Compound; Space group; System; Method; Remark; Result
CdAlGaS4; P2; -1% strain applied along the [100] axis; SevenNet-0 (machine-learned potential); -; "energy difference ΔE with respect to the unstrained lattice 0.250 meV/atom; σ (uniaxial, tension positive) -0.337 GPa"
tetragonal Tl2Ba2CuO6; -; -0.5% strain applied along the [001] axis; PBEsol; doubtful; mean strain normal to the load axis 0.190 %
CaNiCl5; C2/c; -; PBEsol; -; formation energy -1.29 eV per atom
TiNbO4; R-3m; -; LDA; -; magnetic moment 0.15 Bohr magnetons per atom